DFT results

Within ωB97X-D3(BJ), the gas-phase ligand exchange Cu(dmap)2 + SiH2Cl2 → CuH(dmap) + SiHCl2OCH(CH2N(CH3)2)(CH3) (dmap: 1-dimethylamino-2-propoxide) is found to have a distance between the Cu and O atoms of the reacting bond in the first reactant of 1.88 Å, a Cu-O Mayer BO (reacting bond, reactant 1) of 1.17, a Cu Hirshfeld charge (first reactant) of 0.57 e, a Si–H bond length (reacting bond, second reactant) of 1.47 Å, a MBO(Si–H) for the reacting bond in the second reactant of 0.94 and a Hirshfeld charge on Si in the second reactant of 0.35 e. the product complex of the gas-phase protolysis Cu(hfac)(vtms) + HI → Cu(vtms)I + Hhfac (singlet; Hhfac: hexafluoroacetylacetone (enol), hfac: hexafluoroacetylacetonate, vtms: vinyltrimethylsilane, SiC5H12) was studied in ωB97X-D3(BJ), where its scissile Cu–O bond distance equals 2.44 Å, its Mayer bond order (MBO) of the Cu–O bond cleaved during the reaction equals 0.05, its scissile H–I bond distance equals 2.81 Å, its Mayer bond order (MBO) of the H–I bond cleaved during the reaction equals 0.08, its separation of the copper and iodine atoms between which the reaction forms a bond equals 2.42 Å and its bond order (Mayer) of the Cu–I bond formed on going from reactants to products equals 0.94. Within r2SCAN, the Cu-O pair (Cu on Co's site and interstitial O) in cubic Co (Fm3̄m) (108-site supercell) is found to have a Cu–O separation in the most stable configuration found of 3.05 Å.